Rb3K2LiBi2 (R-3m) | HSE06 hybrid DFT | B0: 12 GPa
trigonal Nb3Si5C8 (P3m1, #156) | r²SCAN+SOC | electronic density of states near the Fermi level (within about 0.4 eV): 0.326 states/eV per atom
tetragonal Ti2WGe2 (P4/mbm, #127), Hf replacing Ti (Hf_{Ti}), 1 in 12 | SG4 | electronic density of states near the Fermi level (within about 0.4 eV): 0.443 states/eV per atom
rhombohedral La2RuSi(11-20) surface (R3m, #160), 6.3 Å film | r²SCAN+SOC (remark: doubtful: it includes the strain energy of another functional's geometry) | E_surf: 0.97 J/m2
NiS2, (100) film, about 9 Å thick | SOGGA | electronic density of states near the Fermi level (within about 0.2 eV): 0.723 states/eV per atom
monoclinic Cd3AsI3 (Pm, #6), Sn replacing As (Sn_{As}), 1 in 4 | r²SCAN+rVV10 | total spin magnetic moment of the cell: 0.999 μB | maximum local spin moment: 0.184 μB
HfTiNbPd (P4mm), (110) surface, 11.5 Å film | DFT (PBEsol) | work function φ: 4.19 eV
monoclinic Mo2S2SeTe (C2/m, #12) | optB86b-vdW (remark: doubtful: it includes the strain energy of another functional's geometry) | heat of formation: -0.74 eV atom⁻¹
ZnO (P3m1), neutral O interstitial, 30-atom cell | r²SCAN+D3(BJ) | theoretical largest eigenvalue gap in the neighborhood of the Fermi level: 1.196 eV | theoretical electronic gap between occupied and empty levels: 1.196 eV [measured: undoped ZnO (phase not stated): band gap = 3.25 eV (host of activated phosphor)]
hexagonal Ti4C2SSe (P-6m2, #187) | DFT (PBEsol) | elastic tensor component C33: 360.1 GPa | elastic tensor component C44: 166.6 GPa | polycrystalline Poisson's ratio ν (Hill average): 0.202 | longitudinal wave speed cL in a polycrystal: 8.287 km s⁻¹ | polycrystalline shear wave velocity: 5.063 km s⁻¹ | Debye temperature from elastic wave velocities: 716.2 K
rhombohedral VMo6 (R-3m, #166) | r²SCAN+rVV10 | theoretical Eg: 0.00 eV
Na2GeHfSe4 (P2/m), neutral Ge-on-Hf antisite, 32-atom cell, from the pure elements | PET-OMAD-S (machine-learned potential) | energy of formation: 3.46 eV
tetragonal FrLiMgTe2 (I-4m2, #119) | r2SCAN meta-GGA | heat of formation: -1.25 eV atom⁻¹
orthorhombic LaZn5Ga2 (Immm, #71) | DFT (PBEsol) | atomic volume: 17.4 Å³ per atom
trigonal InGeGaTe3 (P3m1, #156), neutral native Te interstitial (Te_{i}), 24-atom cell | BLYP | electronic density of states near the Fermi level (within about 0.4 eV): 0.359 states/eV per atom
Pt2Si3 (P63/mmc), Co substituting for Si (4-fold site), 1 in 18 | HSE06 hybrid DFT | electronic density of states near the Fermi level (within about 0.4 eV): 0.249 states/eV per atom